{"compound": "amorphous Si3N4 with 4.3 NH2 and 4.3 NH per 100 Å² of surface", "system": "reaction N-[C3H7Cl2Si]* + HfCp(NMe2)3 → N-Hf(C5H5)(NMe2)2* + [C3H7Cl2Si]NMe2 (HfCp(NMe2)3 = (cyclopentadienyl)tris(dimethylamido)hafnium) at a full inhibitor layer of trichloro(propyl)silane (bound by Si(nPr)Cl3 + H* → SiC3H7Cl2* + HCl; 2.6 per nm²), supercell area 1.16 nm², p_gas = 10 Pa", "method": "transition-state theory on rev-vdW-DF2//r2SCAN+rVV10", "remark": "not checked against measurements; from a constrained structure, not a true saddle; its edge-sharing tetrahedra may be unusually reactive; one patch of a glass that a learned potential made; the slab has a lower form; with estimated vibrations", "log10(k/s⁻¹) from the adsorbed state at 250 °C": -57.9}
{"compound": "bare Ru(0001)", "system": "reaction Ru(chd)(CO)3 → Ru(chd)(CO)2* + CO* (Ru(chd)(CO)3 = tricarbonyl(1,3-cyclohexadiene)ruthenium) at a full inhibitor layer of (dimethylamino)trimethylsilane (bound by SiMe3(NMe2) → SiC5H14N* + ½ H2; 1.9 per nm²), less one molecule per cell,, 1.57 nm² cell, gas at 10 Pa", "method": "transition-state theory on optB88-vdW//r2SCAN+rVV10", "remark": "not checked against measurements; the inhibitors move aside, over an unknown barrier; with estimated vibrations", "log10(k/s⁻¹) from the adsorbed state at 250 °C": 11.9}
{"compound": "amorphous Al2O3 surface bearing 7.2 OH groups per nm²", "system": "reaction O-H* + Si2H6 → O-SiH2(SiH3)* + H2, supercell area 1.11 nm², p_gas = 10 Pa", "method": "transition-state theory on ωB97M-V//r2SCAN+rVV10", "remark": "r2SCAN+rVV10 missed its lab check on sticking probabilities; includes a surface proton's move; one patch of a glass that a learned potential made; the slab has a lower form; with estimated vibrations", "log10(k/s⁻¹) from the adsorbed state at 250 °C": -0.1}
{"compound": "amorphous HfO2 surface bearing 6.7 OH groups per nm²", "system": "reaction MoCl5 → MoCl4* + Cl* at a full inhibitor layer of butanethiol (bound by BuSH + OH* → C4H9S* + H2O; 3.3 per nm²), supercell area 1.19 nm², p_gas = 10 Pa", "method": "transition-state theory on rev-vdW-DF2//r2SCAN+rVV10", "remark": "not checked against measurements; from a constrained structure, not a true saddle; one patch of a glass that a learned potential made; with estimated vibrations", "log10(k/s⁻¹) from the adsorbed state at 400 °C": 3.7}
{"compound": "bare W(110) slab", "system": "reaction MoCl5 → MoCl4* + Cl* at a full inhibitor layer of acetylacetone (enol) (bound by Hacac → C5H7O2* + ½ H2; 2.7 per nm²), supercell area 1.48 nm², p_gas = 10 Pa", "method": "transition-state theory on optB88-vdW//r2SCAN+rVV10", "remark": "not checked against measurements; an unconfirmed saddle; other bonds change too; the inhibitors move aside, over an unknown barrier; with estimated vibrations", "log10(k/s⁻¹) from the adsorbed state at 400 °C": 7.7}
{"compound": "methylated a-SiO2 representing SiOCH, with surface densities of 2.8 nm⁻² for Si-CH3 and 1.4 nm⁻² for OH", "system": "reaction [C2H3O2]* + CoCp2 → C5H5* + [C2H3O2]Co(C5H5) (CoCp2 = bis(cyclopentadienyl)cobalt) at a full inhibitor layer of acetic acid (bound by AcOH + OH* → C2H3O2* + H2O; 0.7 per nm²), supercell area 1.45 nm², p_gas = 10 Pa", "method": "transition-state theory on HSE06-D3(BJ)//r2SCAN+rVV10", "remark": "not checked against measurements; a higher saddle may lie on the way; from a constrained structure, not a true saddle; its electronic state is in doubt; one patch of a glass that a learned potential made; the slab may have a lower form; with estimated vibrations", "log10(k/s⁻¹) from the adsorbed state at 250 °C": -9.1}
{"compound": "amorphous TiO2 surface bearing 4.1 OH groups per nm²", "system": "reaction HfCl4 → HfCl4* (between the inhibitors) at a full inhibitor layer of trimethoxy(propyl)silane (bound by Si(nPr)(OMe)3 + H* → SiC5H13O2* + CH4O; 2.0 per nm²), supercell area 1.46 nm², p_gas = 10 Pa", "method": "transition-state theory on optB88-vdW//r2SCAN+rVV10", "remark": "not checked against measurements; from a constrained structure, not a true saddle; one patch of a glass that a learned potential made; the top may be a constrained point on the way into the layer; with estimated vibrations", "log10(k/s⁻¹) from the adsorbed state at 250 °C": 4.7}
{"compound": "bare Mo(110) slab", "system": "reaction RuCpEt(CO)2 → Ru(C5H5)(CO)2* + Et* (RuCpEt(CO)2 = dicarbonyl(cyclopentadienyl)(ethyl)ruthenium), supercell area 1.12 nm², p_gas = 10 Pa", "method": "transition-state theory on rev-vdW-DF2//r2SCAN+rVV10", "remark": "this method missed its lab check on sticking probabilities; with estimated vibrations", "log10(k/s⁻¹) from the adsorbed state at 250 °C": 8.4}